First-principles data

Q: What does PBE give for Ti6OsPt (space group Pm-3, cubic)?
A: The D_calc is 8.77 g/cc, the energy above the convex hull of competing phases is 20 meV per atom, the E_coh is 6.19 eV atom⁻¹ and the DOS at the Fermi level is 1.28 per eV per atom.

Q: What does r2SCAN give for CaPt(CN)4 (space group P4/mmm, tetragonal)?
A: The D_calc is 3.24 g/cc and the E_coh is 5.97 eV atom⁻¹.

Q: What does r2SCAN+rVV10 give for alpha-AgGaO2 (space group R-3m, rhombohedral)?
A: The D_calc is 7.35 g/cc and the E_coh is 4.44 eV atom⁻¹.

Q: What does r2SCAN give for Li2Ir (space group P6_3/mmc, hexagonal)?
A: The D_calc is 7.87 g/cc, the E_coh is 3.58 eV atom⁻¹ and the DOS at the Fermi level is 0.52 per eV per atom.

Q: What does r2SCAN give for Li2EuSiO4 (space group I-42m)?
A: The D_calc is 4.84 g/cc, the energy above the convex hull of competing phases is 5 meV per atom and the E_coh is 5.53 eV atom⁻¹.

Task: estimate the r2SCAN result for CuFeF6 (space group P2_1/c, monoclinic).
Answer: D_calc 3.92 g/cc, energy above the convex hull of competing phases -18 meV per atom and E_coh 3.89 eV atom⁻¹

Q: What does r2SCAN give for Li2Mn2Hg13O3 (space group C2/m)?
A: The D_calc is 11.32 g/cc, the energy above the convex hull of competing phases is 27 meV per atom, the E_coh is 1.87 eV atom⁻¹ and the DOS at the Fermi level is 0.29 per eV per atom.

Q: What does r2SCAN+U give for SrMnTc2O6 (space group R3, rhombohedral)?
A: The D_calc is 6.13 g/cc.